Calculated properties

Task: estimate the r2SCAN result for Nb<sub>2</sub>VFe (P4/mmm, No. 123).
Answer: mean Bader charge on niobium atoms 0.33 e, mean Bader charge on vanadium atoms 0.24 e and mean Bader charge on iron atoms -0.89 e

Q: What does r2SCAN give for ScTa3Mn8 (Cm)?
A: The mean Bader charge on scandium atoms is 1.49 e, the mean Bader charge on tantalum atoms is 0.50 e and the mean Bader charge on manganese atoms is -0.38 e.

Task: estimate the r2SCAN result for BaRhIrGe<sub>2</sub> (I-4m2, No. 119).
Answer: mean Bader charge on barium atoms 1.32 e, mean Bader charge on rhodium atoms -0.48 e, mean Bader charge on iridium atoms -0.85 e and mean Bader charge on germanium atoms 0.00 e

Task: estimate the r2SCAN result for Ca4MgTa3N8 (R-3m).
Answer: mean Bader charge on calcium atoms 1.40 e, mean Bader charge on magnesium atoms 1.72 e, mean Bader charge on tantalum atoms 2.49 e and mean Bader charge on nitrogen atoms -1.85 e

Task: estimate the r²SCAN+rVV10 result for Sb<sub>2</sub>SeS<sub>2</sub> (R-3m, No. 166).
Answer: mean Bader charge on antimony atoms 1.16 e, mean Bader charge on selenium atoms -0.78 e and mean Bader charge on sulfur atoms -0.77 e

Q: What does r2SCAN give for Zr (P6<sub>3</sub>/mmc, No. 194)?
A: The mean Bader charge on zirconium atoms is 0.02 e.

Q: What does r2SCAN give for Sc<sub>8</sub>Ag<sub>2</sub>Al (C2/m, No. 12)?
A: The mean Bader charge on scandium atoms is 0.84 e, the mean Bader charge on silver atoms is -2.12 e and the mean Bader charge on aluminum atoms is -2.35 e.

Q: What does r2SCAN give for ScRuPtAl (Pmmm, No. 47)?
A: The mean Bader charge on scandium atoms is 1.59 e, the mean Bader charge on ruthenium atoms is -1.38 e, the mean Bader charge on platinum atoms is -1.99 e and the mean Bader charge on aluminum atoms is 1.78 e.

Task: estimate the r2SCAN result for Fe2HfSn (Fm-3m).
Answer: mean Bader charge on iron atoms -0.47 e, mean Bader charge on hafnium atoms 1.25 e and mean Bader charge on tin atoms -0.30 e

Task: estimate the r²SCAN+rVV10 result for C<sub>13</sub>H<sub>8</sub>F<sub>2</sub>O (C2/c, No. 15).
Answer: mean Bader charge on carbon atoms 0.14 e, mean Bader charge on hydrogen atoms 0.10 e, mean Bader charge on oxygen atoms -1.19 e and mean Bader charge on fluorine atoms -0.69 e

Task: estimate the r²SCAN+rVV10 result for Cs<sub>6</sub>RaI<sub>8</sub> (R-3, No. 148).
Answer: mean Bader charge on cesium atoms 0.82 e, mean Bader charge on radium atoms 1.52 e and mean Bader charge on iodine atoms -0.80 e

Q: What does r2SCAN give for SrY2PdO6 (P21/c)?
A: The mean Bader charge on strontium atoms is 1.58 e, the mean Bader charge on yttrium atoms is 2.22 e, the mean Bader charge on palladium atoms is 1.49 e and the mean Bader charge on oxygen atoms is -1.25 e.

Task: estimate the r²SCAN+rVV10 result for K6MgBr8 (Fm-3m).
Answer: mean Bader charge on potassium atoms 0.84 e, mean Bader charge on magnesium atoms 1.72 e and mean Bader charge on bromine atoms -0.85 e

Q: What does r2SCAN give for Y<sub>11</sub>Mg<sub>9</sub>Zn<sub>4</sub> (Cmmm, No. 65)?
A: The mean Bader charge on yttrium atoms is 1.19 e, the mean Bader charge on magnesium atoms is -0.34 e and the mean Bader charge on zinc atoms is -2.45 e.

Q: What does r2SCAN give for MgCu<sub>2</sub>In (P6<sub>3</sub>/mmc, No. 194)?
A: The mean Bader charge on magnesium atoms is 1.58 e, the mean Bader charge on copper atoms is -0.77 e and the mean Bader charge on indium atoms is -0.05 e.

Q: What does r²SCAN+rVV10 give for Cs<sub>2</sub>PbBi (Pbcm, No. 57)?
A: The mean Bader charge on cesium atoms is 0.66 e, the mean Bader charge on lead atoms is -0.29 e and the mean Bader charge on bismuth atoms is -1.03 e.

Task: estimate the r2SCAN result for La<sub>8</sub>ZnIn<sub>3</sub> (Cmc2<sub>1</sub>, No. 36).
Answer: mean Bader charge on lanthanum atoms 0.87 e, mean Bader charge on zinc atoms -1.61 e and mean Bader charge on indium atoms -1.79 e

Q: What does r²SCAN+rVV10 give for Ni<sub>2</sub>TiS<sub>3</sub> (P2<sub>1</sub>/m, No. 11)?
A: The mean Bader charge on nickel atoms is 0.37 e, the mean Bader charge on titanium atoms is 1.66 e and the mean Bader charge on sulfur atoms is -0.80 e.

Q: What does r²SCAN+rVV10 give for BaYbCdSbP (Cmc2<sub>1</sub>, No. 36)?
A: The mean Bader charge on barium atoms is 1.30 e, the mean Bader charge on ytterbium atoms is 1.39 e, the mean Bader charge on cadmium atoms is 0.16 e, the mean Bader charge on antimony atoms is -1.27 e and the mean Bader charge on phosphorus atoms is -1.59 e.

Task: estimate the r2SCAN result for HfTiPd<sub>4</sub>Al<sub>2</sub> (P-6m2, No. 187).
Answer: mean Bader charge on hafnium atoms 1.84 e, mean Bader charge on titanium atoms 1.53 e, mean Bader charge on palladium atoms -1.71 e and mean Bader charge on aluminum atoms 1.72 e

Task: estimate the r2SCAN result for Zn<sub>4</sub>Ga<sub>4</sub>Al<sub>3</sub> (P-1, No. 2).
Answer: mean Bader charge on zinc atoms -0.26 e, mean Bader charge on gallium atoms -0.22 e and mean Bader charge on aluminum atoms 0.63 e

Task: estimate the r2SCAN result for La<sub>3</sub>Cu<sub>3</sub>In (Cmcm, No. 63).
Answer: mean Bader charge on lanthanum atoms 1.19 e, mean Bader charge on copper atoms -0.89 e and mean Bader charge on indium atoms -0.89 e

Q: What does r2SCAN give for Mg<sub>4</sub>NiPt<sub>3</sub> (I4/mmm, No. 139)?
A: The mean Bader charge on magnesium atoms is 1.61 e, the mean Bader charge on nickel atoms is -0.83 e and the mean Bader charge on platinum atoms is -1.88 e.

Q: What does r2SCAN give for CaLaRh2 (P4/mmm)?
A: The mean Bader charge on calcium atoms is 1.29 e, the mean Bader charge on lanthanum atoms is 1.26 e and the mean Bader charge on rhodium atoms is -1.28 e.

Q: What does r²SCAN+U give for MgTiSn(PO4)3 (R3c)?
A: The mean Bader charge on magnesium atoms is 1.80 e, the mean Bader charge on titanium atoms is 2.16 e, the mean Bader charge on tin atoms is 2.75 e, the mean Bader charge on phosphorus atoms is 3.91 e and the mean Bader charge on oxygen atoms is -1.54 e.

Task: estimate the r2SCAN result for MnSc3Se6 (R-3).
Answer: mean Bader charge on manganese atoms 1.21 e, mean Bader charge on scandium atoms 1.80 e and mean Bader charge on selenium atoms -1.10 e

Q: What does r²SCAN+rVV10 give for KSr<sub>2</sub>Cd<sub>2</sub>Sb<sub>3</sub> (Pnma, No. 62)?
A: The mean Bader charge on potassium atoms is 0.76 e, the mean Bader charge on strontium atoms is 1.41 e, the mean Bader charge on cadmium atoms is 0.15 e and the mean Bader charge on antimony atoms is -1.29 e.

Q: What does r2SCAN give for Cr<sub>7</sub>Se<sub>8</sub> (C2/m, No. 12)?
A: The mean Bader charge on chromium atoms is 1.14 e and the mean Bader charge on selenium atoms is -1.00 e.

Task: estimate the r²SCAN+rVV10 result for Na<sub>3</sub>GdI<sub>3</sub>Br<sub>3</sub> (R3, No. 146).
Answer: mean Bader charge on sodium atoms 0.87 e, mean Bader charge on gadolinium atoms 1.96 e, mean Bader charge on iodine atoms -0.74 e and mean Bader charge on bromine atoms -0.79 e

Task: estimate the r2SCAN result for CoGa<sub>4</sub>Al (I4/mcm, No. 140).
Answer: mean Bader charge on cobalt atoms -1.44 e, mean Bader charge on gallium atoms -0.06 e and mean Bader charge on aluminum atoms 1.68 e

Q: What does r²SCAN+rVV10 give for PtCrSe4 (C2/m)?
A: The mean Bader charge on platinum atoms is 0.16 e, the mean Bader charge on chromium atoms is 1.21 e and the mean Bader charge on selenium atoms is -0.34 e.

Task: estimate the r²SCAN+rVV10 result for SrLaY<sub>2</sub>Se<sub>4</sub> (P2/m, No. 10).
Answer: mean Bader charge on strontium atoms 1.39 e, mean Bader charge on lanthanum atoms 1.48 e, mean Bader charge on yttrium atoms 1.75 e and mean Bader charge on selenium atoms -1.59 e